Relaxed structures from a DFT study of Sn on Mo's site at the ⟨100⟩ edge dislocation in Mo (Im-3m)

They can include metastable forms and reference structures, such as a clean host or a free molecule. Learned potentials proposed many of the starting structures, and made any amorphous part.

The defect in the dipole's cell (Mo587Sn), relaxed in PBEsol with the first 380 atoms held:
588
Lattice="33.1361 0 0 0.0801 30.9729 2.2131 0 0 8.8525" pbc="T T T"
Mo 2.434 0.115 2.214
Mo 5.752 0.269 2.214
Mo 12.323 0.321 2.215
Mo 9.05 0.395 2.215
Mo 30.522 2.029 2.214
Mo 17.471 2.063 2.214
Mo 0.67 2.172 2.214
Mo 3.99 2.324 2.214
Mo 14.122 2.3 2.215
Mo 7.349 2.524 2.214
Mo 10.694 2.629 2.215
Mo 22.416 4.029 2.215
Mo 25.617 4.036 2.215
Mo 19.206 4.133 2.215
Mo 28.83 4.128 2.214
Mo 15.973 4.303 2.215
Mo 32.056 4.253 2.214
Mo 2.166 4.386 2.214
Mo 5.458 4.538 2.214
Mo 12.685 4.525 2.216
Mo 8.857 4.796 2.215
Mo 24.039 6.228 2.215
Mo 20.884 6.273 2.215
Mo 27.196 6.273 2.215
Mo 17.724 6.394 2.215
Mo 30.359 6.372 2.214
Mo 0.39 6.494 2.215
Mo 3.573 6.622 2.215
Mo 11.289 6.626 2.218
Mo 14.548 6.554 2.215
Mo 6.757 6.777 2.215
Mo 19.416 8.543 2.215
Mo 22.511 8.459 2.215
Mo 25.614 8.457 2.215
Mo 28.721 8.528 2.214
Mo 31.82 8.642 2.214
Mo 16.344 8.687 2.215
Mo 1.76 8.773 2.214
Mo 13.34 8.846 2.216
Mo 4.787 8.926 2.214
Mo 7.712 9.121 2.216
Mo 10.466 9.086 2.216
Mo 21.018 10.728 2.215
Mo 24.078 10.677 2.214
Mo 27.144 10.715 2.214
Mo 30.202 10.817 2.214
Mo 17.98 10.856 2.215
Mo 0.104 10.951 2.214
Mo 14.979 11.032 2.215
Mo 3.113 11.105 2.214
Mo 12.019 11.245 2.215
Mo 6.087 11.284 2.215
Mo 9.059 11.44 2.216
Mo 22.566 12.93 2.214
Mo 25.606 12.921 2.214
Mo 19.54 13.039 2.215
Mo 28.644 13.005 2.214
Mo 31.664 13.139 2.214
Mo 16.539 13.212 2.215
Mo 1.531 13.295 2.214
Mo 13.554 13.409 2.215
Mo 4.524 13.46 2.214
Mo 7.526 13.598 2.215
Mo 10.556 13.59 2.215
Mo 33.128 15.487 2.214
Mo 2.993 15.645 2.214
Mo 15.066 15.583 2.214
Mo 6.005 15.781 2.215
Mo 9.036 15.83 2.215
Mo 12.066 15.757 2.214
Mo 1.456 17.835 2.215
Mo 13.58 17.935 2.214
Mo 4.477 17.969 2.215
Mo 10.555 18.044 2.214
Mo 7.514 18.054 2.215
Mo 2.918 20.157 2.215
Mo 12.102 20.246 2.214
Mo 5.977 20.26 2.215
Mo 9.043 20.297 2.214
Mo 4.4 22.446 2.214
Mo 7.506 22.517 2.214
Mo 10.61 22.515 2.213
Mo 2.761 24.602 2.214
Mo 5.925 24.702 2.214
Mo 9.081 24.747 2.214
Mo 12.236 24.702 2.214
Mo 4.29 26.847 2.214
Mo 7.504 26.938 2.214
Mo 10.705 26.945 2.214
Mo 2.599 28.945 2.214
Mo 5.874 29.08 2.214
Mo 12.366 29.101 2.214
Mo 9.124 29.161 2.214
Mo 0.778 0.038 4.427
Mo 4.091 0.192 4.427
Mo 13.983 0.196 4.428
Mo 7.407 0.346 4.428
Mo 10.68 0.395 4.428
Mo 32.161 2.1 4.427
Mo 2.322 2.247 4.427
Mo 15.801 2.174 4.428
Mo 5.661 2.414 4.427
Mo 12.339 2.514 4.428
Mo 9 2.595 4.428
Mo 20.811 4.069 4.428
Mo 27.222 4.077 4.428
Mo 17.583 4.215 4.428
Mo 30.44 4.188 4.428
Mo 0.538 4.319 4.428
Mo 14.342 4.405 4.428
Mo 3.791 4.456 4.427
Mo 7.144 4.661 4.428
Mo 10.455 4.899 4.429
Mo 22.459 6.238 4.428
Mo 25.615 6.241 4.428
Mo 19.301 6.326 4.428
Mo 28.774 6.317 4.427
Mo 31.938 6.432 4.428
Mo 16.128 6.475 4.428
Mo 1.97 6.557 4.427
Mo 12.932 6.615 4.43
Mo 5.148 6.69 4.428
Mo 8.415 6.878 4.427
Mo 24.06 8.447 4.428
Mo 20.96 8.493 4.428
Mo 27.167 8.486 4.428
Mo 17.872 8.609 4.428
Mo 30.271 8.582 4.427
Mo 0.225 8.705 4.427
Mo 3.281 8.844 4.428
Mo 14.824 8.769 4.429
Mo 11.86 8.926 4.429
Mo 6.259 9.002 4.428
Mo 9.098 9.301 4.43
Mo 22.546 10.692 4.428
Mo 25.611 10.685 4.427
Mo 19.496 10.786 4.428
Mo 28.675 10.76 4.427
Mo 16.474 10.94 4.428
Mo 31.725 10.88 4.427
Mo 1.613 11.026 4.427
Mo 13.495 11.123 4.428
Mo 4.602 11.191 4.428
Mo 7.555 11.398 4.428
Mo 10.557 11.389 4.429
Mo 24.086 12.912 4.427
Mo 21.05 12.973 4.428
Mo 27.127 12.953 4.427
Mo 18.036 13.118 4.428
Mo 30.156 13.068 4.427
Mo 0.031 13.216 4.427
Mo 15.046 13.31 4.428
Mo 3.028 13.378 4.427
Mo 6.022 13.54 4.428
Mo 12.062 13.508 4.428
Mo 9.043 13.622 4.428
Mo 31.628 15.407 4.428
Mo 16.56 15.487 4.427
Mo 1.492 15.567 4.427
Mo 4.498 15.715 4.428
Mo 13.567 15.676 4.427
Mo 7.518 15.821 4.428
Mo 10.553 15.811 4.428
Mo 33.089 17.759 4.428
Mo 2.965 17.906 4.428
Mo 15.084 17.856 4.427
Mo 5.994 18.022 4.428
Mo 12.071 18.002 4.427
Mo 9.035 18.062 4.428
Mo 1.396 20.094 4.428
Mo 4.446 20.214 4.428
Mo 13.624 20.189 4.427
Mo 7.51 20.289 4.427
Mo 10.575 20.283 4.427
Mo 2.85 22.392 4.428
Mo 5.954 22.488 4.427
Mo 9.06 22.527 4.427
Mo 12.161 22.481 4.427
Mo 4.346 24.657 4.427
Mo 7.506 24.734 4.427
Mo 10.661 24.736 4.427
Mo 2.68 26.786 4.427
Mo 5.898 26.898 4.427
Mo 12.31 26.905 4.427
Mo 9.107 26.956 4.427
Mo 0.96 28.874 4.427
Mo 4.24 29.016 4.427
Mo 14.005 29.014 4.428
Mo 7.503 29.132 4.427
Mo 10.745 29.151 4.428
Mo 2.434 0.115 6.641
Mo 5.753 0.269 6.64
Mo 12.323 0.321 6.641
Mo 9.05 0.395 6.641
Mo 30.522 2.029 6.641
Mo 17.471 2.063 6.641
Mo 0.67 2.172 6.641
Mo 3.99 2.324 6.64
Mo 14.122 2.3 6.641
Mo 7.349 2.524 6.641
Mo 10.694 2.629 6.641
Mo 22.416 4.029 6.641
Mo 25.617 4.036 6.641
Mo 19.206 4.133 6.641
Mo 28.83 4.128 6.641
Mo 15.973 4.303 6.641
Mo 32.056 4.253 6.641
Mo 2.166 4.386 6.641
Mo 5.458 4.538 6.64
Mo 12.685 4.525 6.642
Mo 8.857 4.797 6.641
Mo 24.039 6.228 6.641
Mo 20.884 6.273 6.641
Mo 27.196 6.273 6.641
Mo 17.724 6.394 6.641
Mo 30.359 6.372 6.64
Mo 0.39 6.494 6.641
Mo 3.573 6.622 6.641
Mo 11.289 6.626 6.643
Mo 14.548 6.554 6.642
Mo 6.757 6.777 6.641
Mo 19.416 8.543 6.641
Mo 22.511 8.459 6.641
Mo 25.614 8.457 6.641
Mo 28.721 8.528 6.641
Mo 31.82 8.642 6.64
Mo 16.344 8.687 6.642
Mo 1.76 8.773 6.64
Mo 13.34 8.846 6.643
Mo 4.787 8.926 6.641
Mo 7.712 9.121 6.642
Mo 10.466 9.086 6.643
Mo 21.018 10.728 6.641
Mo 24.078 10.677 6.641
Mo 27.144 10.715 6.64
Mo 30.202 10.817 6.64
Mo 17.98 10.856 6.641
Mo 0.104 10.951 6.64
Mo 14.979 11.032 6.641
Mo 3.113 11.105 6.64
Mo 12.019 11.245 6.641
Mo 6.087 11.284 6.641
Mo 9.059 11.44 6.642
Mo 22.566 12.93 6.641
Mo 25.606 12.921 6.64
Mo 19.54 13.039 6.641
Mo 28.644 13.005 6.64
Mo 31.664 13.139 6.64
Mo 16.539 13.212 6.641
Mo 1.531 13.295 6.64
Mo 13.554 13.409 6.641
Mo 4.524 13.46 6.64
Mo 7.526 13.598 6.641
Mo 10.556 13.59 6.641
Mo 33.128 15.487 6.64
Mo 2.993 15.645 6.641
Mo 15.066 15.583 6.64
Mo 6.005 15.781 6.641
Mo 9.036 15.83 6.641
Mo 12.066 15.757 6.641
Mo 1.456 17.835 6.641
Mo 13.58 17.935 6.64
Mo 4.477 17.969 6.641
Mo 10.555 18.044 6.64
Mo 7.514 18.054 6.641
Mo 2.918 20.157 6.641
Mo 12.102 20.246 6.64
Mo 5.977 20.26 6.641
Mo 9.043 20.297 6.64
Mo 4.4 22.446 6.641
Mo 7.506 22.517 6.64
Mo 10.61 22.515 6.64
Mo 2.761 24.602 6.641
Mo 5.925 24.702 6.64
Mo 9.081 24.747 6.64
Mo 12.236 24.702 6.64
Mo 4.29 26.847 6.64
Mo 7.504 26.938 6.64
Mo 10.705 26.945 6.64
Mo 2.599 28.945 6.64
Mo 5.874 29.08 6.64
Mo 12.366 29.101 6.641
Mo 9.124 29.161 6.64
Mo 0.778 0.038 8.854
Mo 4.091 0.192 8.854
Mo 13.983 0.196 8.854
Mo 7.407 0.346 8.854
Mo 10.68 0.395 8.855
Mo 32.161 2.1 8.854
Mo 2.322 2.247 8.854
Mo 15.801 2.174 8.855
Mo 5.661 2.414 8.854
Mo 12.339 2.514 8.855
Mo 9 2.595 8.855
Mo 20.811 4.069 8.854
Mo 27.222 4.077 8.854
Mo 17.583 4.215 8.854
Mo 30.44 4.188 8.854
Mo 0.538 4.319 8.854
Mo 14.341 4.405 8.855
Mo 3.791 4.456 8.854
Mo 7.144 4.661 8.855
Mo 10.456 4.897 8.856
Mo 22.459 6.238 8.855
Mo 25.615 6.241 8.855
Mo 19.301 6.326 8.855
Mo 28.774 6.317 8.854
Mo 31.938 6.432 8.855
Mo 16.128 6.475 8.855
Mo 1.97 6.557 8.854
Mo 12.932 6.615 8.857
Mo 5.148 6.69 8.855
Mo 8.415 6.878 8.854
Mo 24.06 8.447 8.855
Mo 20.96 8.493 8.855
Mo 27.167 8.486 8.854
Mo 17.872 8.609 8.855
Mo 30.271 8.582 8.854
Mo 0.225 8.705 8.854
Mo 3.281 8.844 8.854
Mo 14.824 8.769 8.856
Mo 11.86 8.926 8.856
Mo 6.259 9.002 8.855
Mo 9.098 9.301 8.856
Mo 22.546 10.692 8.854
Mo 25.611 10.685 8.854
Mo 19.496 10.786 8.855
Mo 28.675 10.76 8.854
Mo 16.474 10.94 8.855
Mo 31.725 10.88 8.854
Mo 1.613 11.026 8.854
Mo 13.495 11.123 8.855
Mo 4.602 11.192 8.854
Mo 7.555 11.398 8.854
Mo 10.557 11.389 8.855
Mo 24.086 12.912 8.854
Mo 21.05 12.973 8.854
Mo 27.127 12.953 8.854
Mo 18.036 13.118 8.855
Mo 30.156 13.068 8.854
Mo 0.031 13.216 8.854
Mo 15.046 13.31 8.855
Mo 3.028 13.378 8.854
Mo 6.022 13.54 8.855
Mo 12.062 13.508 8.855
Mo 9.043 13.622 8.855
Mo 31.628 15.407 8.854
Mo 16.56 15.487 8.854
Mo 1.492 15.567 8.854
Mo 4.498 15.715 8.855
Mo 13.567 15.676 8.854
Mo 7.518 15.821 8.855
Mo 10.553 15.811 8.854
Mo 33.089 17.759 8.855
Mo 2.965 17.906 8.854
Mo 15.084 17.856 8.854
Mo 5.994 18.022 8.855
Mo 12.071 18.002 8.854
Mo 9.035 18.062 8.854
Mo 1.396 20.094 8.855
Mo 4.446 20.214 8.854
Mo 13.624 20.189 8.854
Mo 7.51 20.289 8.854
Mo 10.575 20.283 8.854
Mo 2.85 22.392 8.854
Mo 5.954 22.488 8.854
Mo 9.06 22.527 8.854
Mo 12.161 22.481 8.854
Mo 4.346 24.657 8.854
Mo 7.506 24.734 8.854
Mo 10.661 24.736 8.853
Mo 2.68 26.786 8.854
Mo 5.898 26.898 8.854
Mo 12.31 26.905 8.854
Mo 9.107 26.956 8.854
Mo 0.96 28.874 8.854
Mo 4.24 29.016 8.854
Mo 14.005 29.014 8.854
Mo 7.503 29.132 8.854
Mo 10.745 29.151 8.854
Mo 15.673 0.064 2.215
Mo 24.001 1.823 2.215
Mo 20.754 1.89 2.214
Mo 27.249 1.891 2.215
Mo 24.085 15.14 2.214
Mo 21.055 15.214 2.215
Mo 27.118 15.189 2.214
Mo 30.129 15.328 2.214
Mo 18.054 15.389 2.214
Mo 22.565 17.378 2.213
Mo 25.598 17.365 2.217
Mo 28.601 17.51 2.214
Mo 19.567 17.562 2.214
Mo 31.592 17.678 2.215
Mo 16.581 17.762 2.214
Mo 24.072 19.521 2.223
Mo 21.109 19.722 2.212
Mo 27.043 19.681 2.218
Mo 18.143 19.936 2.215
Mo 30.013 19.864 2.216
Mo 33.019 20.023 2.215
Mo 15.14 20.118 2.213
Mo 25.444 21.838 2.228
Mo 22.671 21.874 2.2
Mo 28.35 22.048 2.216
Mo 19.786 22.114 2.213
Mo 31.365 22.201 2.215
Mo 1.303 22.333 2.215
Mo 16.778 22.286 2.212
Mo 13.706 22.431 2.214
Mo 26.372 24.201 2.216
Mo 29.56 24.347 2.21
Mo 18.568 24.415 2.212
Mo 32.733 24.482 2.216
Mo 15.397 24.58 2.213
Mo 24.141 26.2 2.218
Mo 20.452 26.448 2.233
Mo 27.658 26.42 2.217
Mo 30.949 26.587 2.215
Mo 1.062 26.722 2.214
Mo 17.162 26.67 2.216
Mo 13.919 26.841 2.214
Mo 22.414 28.405 2.236
Mo 25.742 28.432 2.211
Mo 29.117 28.642 2.216
Mo 19.006 28.684 2.216
Mo 32.445 28.801 2.214
Mo 15.654 28.909 2.215
Mo 24.073 30.595 2.214
Mo 20.789 30.687 2.221
Mo 27.359 30.693 2.212
Mo 17.437 30.915 2.215
Mo 30.68 30.856 2.214
Mo 21.78 24.287 2.264
Mo 22.379 1.837 4.428
Mo 25.622 1.842 4.428
Mo 19.112 1.971 4.424
Mo 28.88 1.956 4.427
Mo 24.016 4.021 4.428
Mo 25.604 15.149 4.427
Mo 22.567 15.161 4.427
Mo 19.553 15.297 4.427
Mo 28.624 15.256 4.427
Mo 24.081 17.345 4.427
Mo 27.103 17.429 4.427
Mo 21.061 17.463 4.427
Mo 30.097 17.591 4.428
Mo 18.075 17.66 4.427
Mo 22.573 19.582 4.426
Mo 25.57 19.574 4.427
Mo 19.627 19.839 4.427
Mo 28.528 19.776 4.427
Mo 31.512 19.948 4.428
Mo 16.647 20.032 4.427
Mo 24.025 21.686 4.425
Mo 21.265 22.009 4.426
Mo 26.862 21.957 4.426
Mo 29.838 22.13 4.427
Mo 18.297 22.197 4.426
Mo 32.895 22.27 4.428
Mo 15.248 22.364 4.427
Mo 24.679 24.112 4.429
Mo 20.176 24.332 4.426
Mo 27.934 24.277 4.427
Mo 31.135 24.419 4.427
Mo 1.177 24.544 4.427
Mo 16.993 24.497 4.427
Mo 13.82 24.649 4.427
Mo 22.565 26.155 4.427
Mo 25.933 26.316 4.428
Mo 29.309 26.51 4.428
Mo 18.798 26.568 4.427
Mo 32.578 26.656 4.428
Mo 15.538 26.759 4.427
Mo 24.095 28.393 4.427
Mo 20.759 28.503 4.427
Mo 27.437 28.548 4.428
Mo 30.789 28.724 4.428
Mo 17.32 28.801 4.427
Mo 22.436 30.615 4.427
Mo 25.714 30.625 4.428
Mo 19.127 30.793 4.427
Mo 29.022 30.775 4.428
Mo 32.339 30.934 4.427
Mo 15.672 0.062 6.641
Mo 24.002 1.822 6.641
Mo 20.753 1.889 6.641
Mo 27.248 1.891 6.641
Mo 24.085 15.14 6.64
Mo 21.055 15.214 6.639
Mo 27.118 15.189 6.639
Mo 30.129 15.328 6.641
Mo 18.054 15.389 6.641
Mo 22.565 17.378 6.64
Mo 25.598 17.365 6.638
Mo 28.601 17.51 6.642
Mo 19.567 17.561 6.639
Mo 31.592 17.678 6.641
Mo 16.581 17.763 6.64
Mo 24.072 19.521 6.629
Mo 21.109 19.721 6.642
Mo 27.043 19.681 6.635
Mo 18.143 19.936 6.639
Mo 30.013 19.864 6.64
Mo 33.019 20.023 6.641
Mo 15.14 20.118 6.641
Mo 25.444 21.837 6.623
Mo 28.351 22.048 6.639
Mo 19.786 22.114 6.639
Mo 31.365 22.201 6.64
Mo 1.302 22.333 6.64
Mo 16.778 22.285 6.641
Mo 13.706 22.431 6.64
Mo 26.372 24.2 6.64
Mo 21.782 24.288 6.586
Mo 29.56 24.347 6.644
Mo 18.568 24.414 6.641
Mo 32.733 24.482 6.639
Mo 15.397 24.58 6.64
Mo 24.14 26.199 6.638
Mo 20.45 26.448 6.621
Mo 27.658 26.42 6.639
Mo 30.949 26.587 6.64
Mo 1.062 26.722 6.64
Mo 17.161 26.67 6.639
Mo 13.919 26.841 6.641
Mo 22.414 28.404 6.618
Mo 25.742 28.432 6.645
Mo 29.117 28.642 6.64
Mo 19.005 28.685 6.637
Mo 32.445 28.801 6.641
Mo 15.654 28.909 6.64
Mo 24.073 30.595 6.641
Mo 20.789 30.688 6.633
Mo 27.359 30.693 6.643
Mo 17.438 30.915 6.64
Mo 30.68 30.857 6.641
Mo 22.671 21.873 6.651
Mo 22.379 1.837 8.853
Mo 25.622 1.842 8.853
Mo 19.112 1.971 8.856
Mo 28.881 1.956 8.855
Mo 24.016 4.022 8.854
Mo 25.605 15.147 8.853
Mo 22.566 15.159 8.853
Mo 19.554 15.297 8.854
Mo 28.624 15.256 8.853
Mo 24.08 17.341 8.853
Mo 27.106 17.426 8.853
Mo 21.057 17.459 8.853
Mo 30.097 17.594 8.854
Mo 18.073 17.662 8.853
Mo 25.582 19.54 8.853
Mo 22.574 19.57 8.852
Mo 19.632 19.848 8.853
Mo 28.523 19.788 8.854
Mo 31.511 19.948 8.854
Mo 16.648 20.033 8.853
Mo 24.09 21.577 8.852
Mo 21.283 22.022 8.852
Mo 26.877 21.964 8.853
Mo 29.854 22.117 8.854
Mo 18.299 22.194 8.852
Mo 32.9 22.27 8.854
Mo 15.248 22.366 8.853
Sn 24.013 24.242 8.856
Mo 20.177 24.326 8.852
Mo 27.989 24.269 8.854
Mo 31.144 24.416 8.854
Mo 1.179 24.543 8.853
Mo 17.004 24.5 8.853
Mo 13.823 24.648 8.853
Mo 22.156 26.338 8.852
Mo 26 26.292 8.853
Mo 29.319 26.515 8.854
Mo 18.814 26.57 8.853
Mo 32.578 26.656 8.854
Mo 15.545 26.759 8.853
Mo 24.068 28.395 8.854
Mo 27.439 28.542 8.854
Mo 20.698 28.557 8.853
Mo 30.787 28.726 8.854
Mo 17.326 28.799 8.854
Mo 22.437 30.608 8.854
Mo 25.71 30.618 8.854
Mo 19.117 30.803 8.853
Mo 29.021 30.778 8.854
Mo 32.34 30.934 8.854
